Computed values

We ran LDA on TiO₂ in the rutile structure with Ga on 1 of the Ti sites and H on 1 of the interstitial sites in 16 formula units (most stable configuration found, fully relaxed cell, P1 symmetry, parent rutile axes a ≤ b, monodomain response at 0 K and fixed strain) (remark: the same calculation in r2SCAN+rVV10 missed its lab check; the rutile cell can't hold a distortion that may lower it; undoped rutile TiO2 comes out much too soft) and found that its relative permittivity ε_r in the c direction from the D–E chord between ±1 MV/cm is 199, its field-induced polarization at 1 MV/cm along c (stiffer field polarity) is 17.47 μC cm⁻², its charged energy density at 1 MV/cm along c, in the less polarisable sense is 8.14 J/cm³, its ΔP_c at 1 MV/cm (E ∥ c, softer sense) is 17.54 μC cm⁻² and its electrostatic energy density stored under a field of 1 MV/cm applied in the softer sense of the c axis is 8.20 J/cm³.
We ran LDA on a rutile (110) TiO₂/SiO₂ SL (2 and 1 cation planes in turn, stress-free, space group Cmmm, the ideal rutile cell's axes a ≤ b, single domain at 0 K and fixed strain) (remark: the same calculation in r2SCAN+rVV10 missed its lab check; functionals give different space groups; undoped rutile TiO2 comes out much too soft) and found that its relative permittivity perpendicular to the layers, evaluated between ±1 MV/cm is 33.2, its out-of-plane ΔP at E = 1 MV/cm is 2.85 μC cm⁻² and its W_st (1 MV/cm, E ⊥ layers) is 1.43 J/cm³.
When Y-doped anatase TiO₂ with 2 Y on the Ti sublattice and 2 Li at interstitial sites per 8 f.u. (minimum-energy configuration among those examined, no residual stress, sp. gr. P1̄, anatase parent-cell axes (a ≤ b), monodomain at constant strain and 0 K) is calculated with LDA (remark: the same calculation in r2SCAN+rVV10 missed its lab check; the anatase cell is partly reconstructed), the effective k value along a over ±1 MV/cm is 53.8, the P_a(1 MV/cm) − P_a(0) is 4.67 μC cm⁻² and the stored energy density at 1 MV/cm along a is 2.33 J/cm³.
When anatase TiO2 ((101) film at +1% biaxial strain, space group C2/m, the ideal anatase cell's axes, single domain at 0 K and fixed strain) is calculated with r²SCAN+rVV10 with PBEsol's Born charges and ε∞ (remark: this method missed its lab check), the out-of-plane dielectric constant between fields of ±1 MV/cm is 49.5, the P(1 MV/cm) − P(0) along the film normal is 4.29 μC cm⁻² and the electrostatic energy density stored at 1 MV/cm along the film normal is 2.14 J/cm³.
We ran GGA-PBEsol on Hf-substituted perovskite SrTiO₃ (6 Hf on Ti sites per 8 formula units) (single SQS cell clamped at its stress-free shape and volume, P21 space group, pseudocubic setting with a ≤ b ≤ c, one domain, T = 0 K) (remark: not checked against measurements; the cell is polar, so this may be a frozen ferroelectric's response; omits the quantum motion that keeps real SrTiO3 non-polar) and found that its effective k value along a over ±1 MV/cm is 47.9, its P_a(1 MV/cm) − P_a(0) is 4.16 μC cm⁻² and its stored energy density at 1 MV/cm along a is 2.06 J/cm³.
We ran LDA on (Ba, F) co-doped rutile TiO₂ with 1 Ba replacing Ti and 2 F replacing O in 16 formula units (most stable configuration found, fully relaxed cell, P1 symmetry, parent rutile axes a ≤ b, monodomain response at 0 K and fixed strain) (remark: the same calculation in r2SCAN+rVV10 missed its lab check; the rutile cell is partly reconstructed; the rutile cell can't hold a distortion that may lower it; the cell is polar, so this may be a frozen ferroelectric's response; undoped rutile TiO2 comes out much too soft) and found that its relative permittivity ε_r in the c direction from the D–E chord between ±1 MV/cm is 288, its field-induced polarization at 1 MV/cm along c (stiffer field polarity) is 17.77 μC cm⁻², its charged energy density at 1 MV/cm along c, in the less polarisable sense is 8.09 J/cm³, its ΔP_c at 1 MV/cm (E ∥ c, softer sense) is 33.00 μC cm⁻² and its electrostatic energy density stored under a field of 1 MV/cm applied in the softer sense of the c axis is 20.41 J/cm³.
We ran GGA-PBEsol on r-TiO₂ (rutile phase) (epitaxial (111) film retaining 25% of the pseudomorphic strain on WO₂, space group C2/c, indexed on the ideal rutile cell with a ≤ b, monodomain, fixed strain, T = 0 K) (remark: the same calculation in r2SCAN+rVV10 missed its lab check; undoped rutile TiO2 comes out much too soft) and found that its out-of-plane dielectric constant between fields of ±1 MV/cm is 275, its P(1 MV/cm) − P(0) along the film normal is 24.22 μC cm⁻² and its electrostatic energy density stored at 1 MV/cm along the film normal is 11.03 J/cm³.
When SrHfO₃ perovskite (1 Y replacing Hf, 1 H interstitial, 8-f.u. cell) (minimum-energy configuration among those sampled, fully optimized, P1 symmetry, a ≤ b ≤ c in pseudocubic notation, monodomain, clamped-cell response at 0 K) is calculated with GGA-PBEsol (remark: not checked against measurements; the cell is polar, so this may be a frozen ferroelectric's response), the relative permittivity ε_r in the c direction from the D–E chord between ±1 MV/cm is 33.4, the field-induced polarization at 1 MV/cm along c (stiffer field polarity) is 2.78 μC cm⁻², the charged energy density at 1 MV/cm along c, in the less polarisable sense is 1.38 J/cm³, the ΔP_c at 1 MV/cm (E ∥ c, softer sense) is 2.96 μC cm⁻² and the electrostatic energy density stored under a field of 1 MV/cm applied in the softer sense of the c axis is 1.50 J/cm³.
When Zr-substituted perovskite SrTiO₃ (1 Zr on Ti sites per 4 formula units) ((001) film, -2% biaxial strain, space group P4, pseudocubic axes with a ≤ b, single domain, T = 0 K, constant strain) is calculated with r²SCAN+rVV10 with PBEsol's Born charges and ε∞ (remark: this method missed its lab check; for one orientation of the dopants; the cell is polar, so this may be a frozen ferroelectric's response; omits the quantum motion that keeps real SrTiO3 non-polar), the out-of-plane dielectric constant between fields of ±1 MV/cm is 40.9, the out-of-plane induced polarization at 1 MV/cm (stiffer sense) is 3.40 μC cm⁻² and the energy density ∫E dP on charging to 1 MV/cm in the stiffer of the two out-of-plane directions is 1.68 J/cm³.
When Ge-substituted perovskite SrTiO₃ (1 Ge on Ti sites per 8 formula units) (unstressed R3̄ cell, pseudocubic setting a ≤ b ≤ c, monodomain, constant strain, 0 K) is calculated with r²SCAN+rVV10 with PBEsol's Born charges and ε∞ (remark: this method missed its lab check; functionals disagree on whether it's polar; its symmetry isn't settled; omits the quantum motion that keeps real SrTiO3 non-polar), the relative permittivity ε_r in the c direction from the D–E chord between ±1 MV/cm is 172, the induced polarisation along the c axis at 1 MV/cm is 15.18 μC cm⁻² and the energy-storage density W at E = 1 MV/cm (E ∥ c) is 5.20 J/cm³.
When the Ruddlesden-Popper phase Ba₂TiO₄ ((001) film at +2% biaxial strain, space group Cmcm, the ideal Ruddlesden-Popper cell's axes a ≤ b, single domain at 0 K and fixed strain) is calculated with LDA (remark: the same calculation in r2SCAN+rVV10 missed its lab check), the out-of-plane dielectric constant between fields of ±1 MV/cm is 18.3, the P(1 MV/cm) − P(0) along the film normal is 1.53 μC cm⁻² and the electrostatic energy density stored at 1 MV/cm along the film normal is 0.76 J/cm³.
We ran r²SCAN+rVV10 with PBEsol's Born charges and ε∞ on anatase TiO2 with 1 Be for Ti and 2 interstitial H in 16 formula units (lowest arrangement found, stress-free, space group P1, the ideal anatase cell's axes a ≤ b, single domain at 0 K and fixed strain) (remark: this method missed its lab check) and found that its large-signal ε_r (E ∥ b, ±1 MV/cm) is 58.7, its field-induced polarization at 1 MV/cm along the b axis, for the stiffer field polarity is 4.88 μC cm⁻², its W_st (1 MV/cm, E ∥ b, stiffer sense) is 2.40 J/cm³, its field-induced polarization at 1 MV/cm along b in the softer sense is 5.33 μC cm⁻² and its charged energy density for a b-axis field of 1 MV/cm with the dielectrically softer polarity is 2.69 J/cm³.
We ran r²SCAN+rVV10 with PBEsol's Born charges and ε∞ on perovskite SmAlO3 (stress-free, space group Pnma, pseudocubic axes a ≤ b ≤ c, single domain at 0 K and fixed strain) (remark: not checked against measurements) and found that its relative permittivity ε_r in the c direction from the D–E chord between ±1 MV/cm is 20.4, its induced polarisation along the c axis at 1 MV/cm is 1.72 μC cm⁻² and its energy-storage density W at E = 1 MV/cm (E ∥ c) is 0.86 J/cm³.
We ran r²SCAN+rVV10 with PBEsol's Born charges and ε∞ on SrTiO₃ (perovskite, 4 f.u. cell, 1 La in place of Sr, 1 Al in place of Ti) (lowest arrangement found, (111) film clamped to the lattice of SrRuO3, space group P1, pseudocubic axes a ≤ b ≤ c, single domain at 0 K and fixed strain) (remark: this method missed its lab check; functionals disagree on how polar it is; for one orientation of the dopants; the cell is polar, so this may be a frozen ferroelectric's response; omits the quantum motion that keeps real SrTiO3 non-polar) and found that its out-of-plane dielectric constant between fields of ±1 MV/cm is 115, its out-of-plane induced polarization at 1 MV/cm (stiffer sense) is 8.05 μC cm⁻² and its energy density ∫E dP on charging to 1 MV/cm in the stiffer of the two out-of-plane directions is 3.68 J/cm³.
We ran LDA on the perovskite phase of SrZrO₃ (coherent (111) film at +2% biaxial strain, one P21/c domain, pseudocubic axes a, b, c from shortest to longest, 0 K, strain held constant) (remark: not checked against measurements) and found that its out-of-plane dielectric constant between fields of ±1 MV/cm is 33.8, its P(1 MV/cm) − P(0) along the film normal is 2.90 μC cm⁻² and its electrostatic energy density stored at 1 MV/cm along the film normal is 1.47 J/cm³.
When TiO₂:Sc (rutile, 2 Sc_Ti + 1 V_O in 12 f.u.) (lowest arrangement found, stress-free, space group Pm, the ideal rutile cell's axes a ≤ b, single domain at 0 K and fixed strain) is calculated with r²SCAN+rVV10 with PBEsol's Born charges and ε∞ (remark: this method missed its lab check; the rutile cell can't hold a distortion that may lower it; seems to include a switch that may be irreversible; the cell is polar, so this may be a frozen ferroelectric's response; undoped rutile TiO2 comes out much too soft), the relative permittivity ε_r in the c direction from the D–E chord between ±1 MV/cm is 150, the field-induced polarization at 1 MV/cm along c (stiffer field polarity) is 5.79 μC cm⁻², the charged energy density at 1 MV/cm along c, in the less polarisable sense is 2.77 J/cm³, the ΔP_c at 1 MV/cm (E ∥ c, softer sense) is 20.53 μC cm⁻² and the electrostatic energy density stored under a field of 1 MV/cm applied in the softer sense of the c axis is 9.31 J/cm³.
When perovskite SrTiO3 with 3 Ba for Sr in 4 formula units (lowest arrangement found, (111) film clamped to the lattice of SrRuO3, space group Pm, pseudocubic axes a ≤ b ≤ c, single domain at 0 K and fixed strain) is calculated with GGA-PBEsol (remark: the same calculation in r2SCAN+rVV10 missed its lab check; for one orientation of the dopants; seems to include a switch that may be irreversible; the cell is polar, so this may be a frozen ferroelectric's response; omits the quantum motion that keeps real SrTiO3 non-polar), the out-of-plane dielectric constant between fields of ±1 MV/cm is 378, the out-of-plane induced polarization at 1 MV/cm (stiffer sense) is 5.28 μC cm⁻² and the energy density ∫E dP on charging to 1 MV/cm in the stiffer of the two out-of-plane directions is 2.49 J/cm³.
We ran LDA on a (111) superlattice of perovskite SrTiO3 and LaAlO3 (2 and 2 cation planes in turn, stress-free, space group P1, pseudocubic axes a ≤ b ≤ c, single domain at 0 K and fixed strain) (remark: the same calculation in r2SCAN+rVV10 missed its lab check; functionals give different space groups; the cell is polar, so this may be a frozen ferroelectric's response; omits the quantum motion that keeps real SrTiO3 non-polar) and found that its relative permittivity perpendicular to the layers, evaluated between ±1 MV/cm is 41.5, its polarization induced by 1 MV/cm (normal to the layers, in the stiffer sense) is 3.53 μC/cm², its energy density stored at 1 MV/cm (normal to the layers, in the stiffer sense) is 1.75 J/cm³, its polarization induced by 1 MV/cm (normal to the layers, in the softer sense) is 3.64 μC/cm² and its energy density stored at 1 MV/cm (normal to the layers, in the softer sense) is 1.83 J/cm³.
We ran r²SCAN+rVV10 with PBEsol's Born charges and ε∞ on rutile TiO₂ codoped with 2 Al_Ti and 2 Ta_Ti per 8 f.u. (lowest arrangement found, stress-free, space group Imma, the ideal rutile cell's axes a ≤ b, single domain at 0 K and fixed strain) (remark: this method missed its lab check; undoped rutile TiO2 comes out much too soft) and found that its relative permittivity ε_r in the c direction from the D–E chord between ±1 MV/cm is 86.6, its induced polarisation along the c axis at 1 MV/cm is 7.58 μC cm⁻² and its energy-storage density W at E = 1 MV/cm (E ∥ c) is 3.69 J/cm³.
When a perovskite (SrTiO₃)_4 cell with Y occupying 1 and Nb occupying 1 of the Ti positions (minimum-energy configuration among those sampled, fully optimized, P1 symmetry, a ≤ b ≤ c in pseudocubic notation, monodomain, clamped-cell response at 0 K) is calculated with LDA (remark: the same calculation in r2SCAN+rVV10 missed its lab check; the field probably drives it into or near another form; the cell is polar, so this may be a frozen ferroelectric's response; omits the quantum motion that keeps real SrTiO3 non-polar), the relative permittivity ε_r in the c direction from the D–E chord between ±1 MV/cm is 163, the field-induced polarization at 1 MV/cm along c (stiffer field polarity) is 4.62 μC cm⁻², the charged energy density at 1 MV/cm along c, in the less polarisable sense is 2.25 J/cm³, the ΔP_c at 1 MV/cm (E ∥ c, softer sense) is 24.08 μC cm⁻² and the electrostatic energy density stored under a field of 1 MV/cm applied in the softer sense of the c axis is 14.70 J/cm³.
When TiO₂:Ga (rutile, 2 Ga_Ti + 1 V_O in 8 f.u.) (lowest-energy config. found, (101) film strained to match RuO₂, s.g. P1, ideal rutile axes, monodomain, 0 K, const. strain) is calculated with LDA (remark: the same calculation in r2SCAN+rVV10 missed its lab check; for one orientation of the dopants; undoped rutile TiO2 comes out much too soft), the out-of-plane dielectric constant between fields of ±1 MV/cm is 74.8, the out-of-plane induced polarization at 1 MV/cm (stiffer sense) is 6.19 μC cm⁻² and the energy density ∫E dP on charging to 1 MV/cm in the stiffer of the two out-of-plane directions is 3.03 J/cm³.
We ran r²SCAN+rVV10 with PBEsol's Born charges and ε∞ on TiO₂ in the rutile structure with Sc on 1 of the Ti sites and H on 1 of the interstitial sites in 8 formula units (most stable configuration found, fully relaxed cell, P1 symmetry, parent rutile axes a ≤ b, monodomain response at 0 K and fixed strain) (remark: this method missed its lab check; undoped rutile TiO2 comes out much too soft) and found that its relative permittivity ε_r in the c direction from the D–E chord between ±1 MV/cm is 86.9, its field-induced polarization at 1 MV/cm along c (stiffer field polarity) is 7.58 μC cm⁻², its charged energy density at 1 MV/cm along c, in the less polarisable sense is 3.76 J/cm³, its ΔP_c at 1 MV/cm (E ∥ c, softer sense) is 7.63 μC cm⁻² and its electrostatic energy density stored under a field of 1 MV/cm applied in the softer sense of the c axis is 3.80 J/cm³.
When Be-alloyed rock-salt MgO containing 4 Be in place of Mg per 16 formula units (one quasi-random cell, (001) film at -1% biaxial strain, space group P1, pseudocubic axes a ≤ b, single domain at 0 K and fixed strain) is calculated with GGA-PBEsol (remark: not checked against measurements; r2SCAN+rVV10 misses the rise in permittivity seen in real (Be,Mg)O films), the out-of-plane dielectric constant between fields of ±1 MV/cm is 11.5, the out-of-plane induced polarization at 1 MV/cm (stiffer sense) is 0.93 μC cm⁻² and the energy density ∫E dP on charging to 1 MV/cm in the stiffer of the two out-of-plane directions is 0.46 J/cm³.
When rutile TiO2 with 1 C for Ti in 8 formula units (stress-free, space group Cm, the ideal rutile cell's axes a ≤ b, single domain at 0 K and fixed strain) is calculated with LDA (remark: the same calculation in r2SCAN+rVV10 missed its lab check; the cell is polar, so this may be a frozen ferroelectric's response; undoped rutile TiO2 comes out much too soft), the relative permittivity ε_r in the c direction from the D–E chord between ±1 MV/cm is 86.3, the induced polarisation along the c axis at 1 MV/cm is 7.56 μC cm⁻² and the energy-storage density W at E = 1 MV/cm (E ∥ c) is 3.74 J/cm³.
When perovskite SrTiO3 ((110) film at +2% biaxial strain, space group Cc, pseudocubic axes a ≤ b, single domain at 0 K and fixed strain) is calculated with LDA (remark: the same calculation in r2SCAN+rVV10 missed its lab check; seems to include a switch that may be irreversible; the cell is polar, so this may be a frozen ferroelectric's response; its symmetry isn't settled; omits the quantum motion that keeps real SrTiO3 non-polar), the out-of-plane dielectric constant between fields of ±1 MV/cm is 230, the P(1 MV/cm) − P(0) along the film normal is 20.28 μC cm⁻² and the electrostatic energy density stored at 1 MV/cm along the film normal is 4.31 J/cm³.
When the perovskite phase of BaZrO₃ (coherent (111) film at 0% biaxial strain, one P1̄ domain, pseudocubic axes a, b, c from shortest to longest, 0 K, strain held constant) is calculated with GGA-PBEsol (remark: not checked against measurements; its symmetry isn't settled), the out-of-plane dielectric constant between fields of ±1 MV/cm is 54.7, the P(1 MV/cm) − P(0) along the film normal is 4.76 μC cm⁻² and the electrostatic energy density stored at 1 MV/cm along the film normal is 2.40 J/cm³.
When the perovskite phase of NdInO₃ (Pnma (No. 62), zero-stress lattice, pseudocubic setting a ≤ b ≤ c, mechanically clamped single domain at 0 K) is calculated with GGA-PBEsol (remark: not checked against measurements), the effective k value along a over ±1 MV/cm is 26.2, the P_a(1 MV/cm) − P_a(0) is 2.23 μC cm⁻² and the stored energy density at 1 MV/cm along a is 1.11 J/cm³.
We ran LDA on Ruddlesden-Popper Sr3Ti2O7 ((001) film at +3% biaxial strain, space group Cmc21, the ideal Ruddlesden-Popper cell's axes a ≤ b, single domain at 0 K and fixed strain) (remark: the same calculation in r2SCAN+rVV10 missed its lab check; the cell is polar, so this may be a frozen ferroelectric's response) and found that its out-of-plane dielectric constant between fields of ±1 MV/cm is 20.9, its P(1 MV/cm) − P(0) along the film normal is 1.76 μC cm⁻² and its electrostatic energy density stored at 1 MV/cm along the film normal is 0.88 J/cm³.
When TiO₂ (anatase, 8 f.u.) with B on 1 of the Ti sites and F on 1 of the O sites (most stable configuration found, cell and ions fully relaxed, P1 symmetry, ideal anatase axes (a ≤ b), single-domain response at fixed strain, T = 0 K) is calculated with GGA-PBEsol (remark: the same calculation in r2SCAN+rVV10 missed its lab check; the cell is polar, so this may be a frozen ferroelectric's response), the effective k value along a over ±1 MV/cm is 51.2, the field-induced polarization along a at 1 MV/cm (stiffer sense) is 4.36 μC cm⁻², the energy storage density at 1 MV/cm along the a axis, in the stiffer sense is 2.15 J/cm³, the ΔP_a at E = 1 MV/cm (softer polarity) is 4.53 μC cm⁻² and the dielectric energy density under 1 MV/cm applied in the more polarizable sense along a is 2.26 J/cm³.
When a perovskite (SrTiO₃)_8 cell with N occupying 1 and F occupying 1 of the O positions (minimum-energy configuration among those sampled, fully optimized, P1 symmetry, a ≤ b ≤ c in pseudocubic notation, monodomain, clamped-cell response at 0 K) is calculated with LDA (remark: the same calculation in r2SCAN+rVV10 missed its lab check; functionals disagree on how polar it is; the cell is polar, so this may be a frozen ferroelectric's response; its symmetry isn't settled; omits the quantum motion that keeps real SrTiO3 non-polar), the effective k value along a over ±1 MV/cm is 160, the field-induced polarization along a at 1 MV/cm (stiffer sense) is 12.32 μC cm⁻², the energy storage density at 1 MV/cm along the a axis, in the stiffer sense is 5.16 J/cm³, the ΔP_a at E = 1 MV/cm (softer polarity) is 15.84 μC cm⁻² and the dielectric energy density under 1 MV/cm applied in the more polarizable sense along a is 6.11 J/cm³.
We ran LDA on r-TiO₂ (rutile phase) ((110) film clamped to the lattice of RuO2, space group Cmm2, the ideal rutile cell's axes a ≤ b, single domain at 0 K and fixed strain) (remark: the same calculation in r2SCAN+rVV10 missed its lab check; the cell is polar, so this may be a frozen ferroelectric's response; undoped rutile TiO2 comes out much too soft) and found that its out-of-plane dielectric constant between fields of ±1 MV/cm is 162, its P(1 MV/cm) − P(0) along the film normal is 14.25 μC cm⁻² and its electrostatic energy density stored at 1 MV/cm along the film normal is 7.09 J/cm³.
When Ruddlesden-Popper Ca3Zr2O7 ((001) film at -2% biaxial strain, space group Cmc21, the ideal Ruddlesden-Popper cell's axes a ≤ b, single domain at 0 K and fixed strain) is calculated with r²SCAN+rVV10 with PBEsol's Born charges and ε∞ (remark: not checked against measurements), the out-of-plane dielectric constant between fields of ±1 MV/cm is 26.7, the P(1 MV/cm) − P(0) along the film normal is 2.27 μC cm⁻² and the electrostatic energy density stored at 1 MV/cm along the film normal is 1.13 J/cm³.